{"formula": "TiI4/AlH3(N(CH3)3) thermal ALD process for Al3Ti on Al-terminated Al3Ti(110)", "case": "doses: 10 Pa for 2 s then 100 Pa for 10 s, with 5 s purges", "xc": "a mean-field microkinetic model on rev-vdW-DF2 (worse than guessing on published processes)", "remark": "this model missed its lab check; some by-products' volatility is assumed; saturation is unsure, as dense layers rebuild the surface; the cycles deposit an excess of the co-reactant's metal, off the film's composition, with solid AlN favoured; the amount may depend on the film's assumed reach; the co-reactant alone keeps depositing its own metal", "net Al atom uptake per ALD cycle at 300 °C [atoms/nm²]": 1.2e+07, "net Ti atom uptake per ALD cycle at 300 °C [atoms/nm²]": 11, "net Al atom uptake per ALD cycle at 400 °C [atoms/nm²]": 20000, "net Ti atom uptake per ALD cycle at 400 °C [atoms/nm²]": 4.7}
{"formula": "non-crystalline InGaZnO4", "case": "O atom (bonded to 4 Zn; 3.79 Å from the defect) at an O vacancy holding one H (charge +1; as H on metal; the missing O was bonded to 2 In and 2 Zn; nearest metals In at 2.0 Å, Zn at 2.2 Å, Zn at 2.2 Å, In at 2.6 Å and Zn at 3.2 Å)", "xc": "HSE06 on r2SCAN geometries", "remark": "such values missed their lab check; a learned potential made the glass", "NQCC C_Q for ¹⁷O [MHz]": 3.44}
{"formula": "decomposition of CH3NH2* to CH2NH2* and H* on the Sc/Si-terminated (010) surface of ScSi indexed with c < a < b", "xc": "harmonic transition-state theory on rev-vdW-DF2", "remark": "this method missed its lab check on barriers; the program warned about an electronic state", "log10(kf/s⁻¹) at 200 °C": 1.3, "log10(kf/s⁻¹) at 300 °C": 3.1, "log10(kf/s⁻¹) at 400 °C": 4.4}
{"formula": "gaseous CoHCl", "xc": "ωB97M-V//PBE0-D3(BJ)", "ground-state 2S+1": 4}
{"formula": "Ni2Si (dinickel silicide)", "sg": "Pnma", "case": "(011) surface plane, outer planes as cut: Ni2/Ni2/Ni2/Si2 at depths of 0.0/0.3/1.2/1.4 Å, axes: 5.0 × 3.7 × 7.0 Å", "xc": "rev-vdW-DF2", "remark": "not checked against measurements", "specific surface energy (at mid-range chemical potentials) [J/m2]": 2.58, "specific surface energy (Si-poor limit) [J/m2]": 2.41, "specific surface energy (Si-rich limit) [J/m2]": 2.75}
{"formula": "wurtzite-type GaN with zinc substituted on 4.17% and zirconium on 4.17% of the cation sites", "case": "stress-free, one quasi-random Ga44Zn2Zr2N48 cell, uniform polarization reversal through the layered hexagonal structure", "xc": "DFT-LDA", "remark": "the same calculation in r2SCAN+rVV10 missed its lab check; real films switch at far lower fields", "intrinsic switching field from the maximum slope of the energy path, forward [MV/cm]": 35.9, "backward intrinsic coercive field (maximum-slope estimate from the switching path) [MV/cm]": 35.2}
{"formula": "reaction Ru(chd)* → Ru* + chd* on Ru(0001)", "case": "chd: 1,3-cyclohexadiene", "xc": "rev-vdW-DF2", "length of the breaking Ru-C bond in the transition state [Å]": 2.42, "magnitude of the imaginary frequency at the transition state in the rigid-slab approximation [cm-1]": 134, "Q_ads^TS (Bader, net) [e]": -0.36, "ZPE correction to the forward barrier [eV]": -0.14}
{"formula": "amorphous SiO2 with 4.1 OH per nm²", "case": "etch step (*O)3Si(OH) + HF(g) → (*O)2SiF(OH) + *OH (HF breaking the Si-O back bond), at a site where one Si atom starts bonded to O at 1.60, O at 1.63, O at 1.64, O at 1.64 Å, 1.45 nm² cell", "xc": "transition-state theory on HSE06-D3(BJ)//r2SCAN+rVV10", "remark": "r2SCAN+rVV10 missed its lab check on barriers; a higher saddle may lie on the way; one patch of a glass that a learned potential made; one site of one small amorphous model; the surface is metastable, as it has a lower form", "lg(r/s⁻¹) per free surface site at 25 °C, starting from the gas at a pressure of 1 Torr": -11.5, "lg(r/s⁻¹) per free surface site at 250 °C, starting from the gas at a pressure of 1 Torr": -5.6, "lg(r/s⁻¹) per free surface site at 600 °C, starting from the gas at a pressure of 1 Torr": -2.4, "log10 of the surface reaction rate constant in s⁻¹ at 25 °C, from the adsorbed state": -10.2, "log10 of the surface reaction rate constant in s⁻¹ at 250 °C, from the adsorbed state": -0.6, "log10 of the surface reaction rate constant in s⁻¹ at 600 °C, from the adsorbed state": 4.6}
{"formula": "amorphous TiO2 with 4.1×10¹⁴ OH/cm²", "case": "MoOCl4 adsorbed, 1.46 nm² cell", "xc": "r2SCAN+rVV10", "remark": "not checked against measurements; one patch of a glass that a learned potential made", "ΔE_ads for the molecularly adsorbed state (negative = stable) [eV]": -1.25}
{"formula": "polar orthorhombic HfO2 containing Sn on 3.12% of cation sites and uncompensated V_O on 1.56% of O sites", "case": "stress-free, one quasi-random Hf31SnO63 cell, uniform polarization reversal with the polar and spacer layers swapping roles", "xc": "r2SCAN meta-GGA", "remark": "not checked against measurements; another path to the same state is lower", "polarization switching barrier [meV per formula unit]": 65.1}
{"formula": "isolated neutral Na–Xe diatomic system", "case": "lowest electronic state found, relative to the separate atoms", "xc": "scalar-relativistic ωB97M-V", "remark": "not checked against measurements; the basis may hold a barely bound electron too tightly", "two-body interaction energy at 0.35 Å separation [eV]": 2998.0}
{"formula": "gas-phase electron-impact dissociative ionization WCl3Br + e⁻ → Cl⁺ + WCl2Br + 2e⁻", "xc": "r2SCAN-D4//ωB97X-D3(BJ)", "remark": "not checked against measurements", "thermochemical threshold at 0 K [eV]": 17.07}